Simulation summary

When randomly placed H atoms on N sites in TiN [Fm-3m] (2.9 per 100 lattice sites, or 6% of the N sites) is calculated with PBEsol, the minimum H–H nearest-neighbor distance is 2.97 Å, the minimum H–N nearest-neighbor distance is 2.92 Å, the minimum H–Ti nearest-neighbor distance is 2.04 Å, the minimum N–N nearest-neighbor distance is 2.95 Å, the minimum N–Ti nearest-neighbor distance is 2.03 Å and the minimum Ti–Ti nearest-neighbor distance is 2.87 Å. When random substitution of carbon by hydrogen in tungsten carbide (WC) [P-6m2, #187] (C-site fraction 6%, overall site fraction 2.9/100) is calculated with PBEsol, the minimum H–H nearest-neighbor distance is 3.87 Å, the minimum H–C nearest-neighbor distance is 2.63 Å, the minimum H–W nearest-neighbor distance is 2.00 Å, the minimum C–C nearest-neighbor distance is 2.82 Å, the minimum C–W nearest-neighbor distance is 2.16 Å and the minimum W–W nearest-neighbor distance is 2.79 Å. We ran PBEsol on randomly placed interstitial H atoms in Ta [Im-3m] (12.0 per 100 lattice sites) and found that its minimum H–H nearest-neighbor distance is 2.30 Å, its minimum H–Ta nearest-neighbor distance is 1.88 Å and its minimum Ta–Ta nearest-neighbor distance is 2.74 Å.